DFT results

Within RPBE, a stepped Ir(100) surface with a single Rh adatom at a close-packed step is found to have an energy at the lower step edge relative to the terrace of -0.275 eV.

Within r2SCAN+rVV10, an isolated Rh adatom at an Zn-alloyed B-type step edge on Rh(111) (Zn in alternate edge sites) (remark: the adatom is metastable, as it's lower once it enters or rearranges the surface; the slab's magnetism may be an artefact; the added element's arrangement is assumed) is found to have an energy at the lower step edge relative to the terrace of -0.838 eV.

Within RPBE, an isolated Cu adatom at an Sn-alloyed B-type step edge on Cu(111) (Sn in alternate edge sites) (remark: the adatom is metastable, as it's lower once it enters or rearranges the surface; the added element's arrangement is assumed) is found to have an energy at the lower step edge relative to the terrace of -0.404 eV.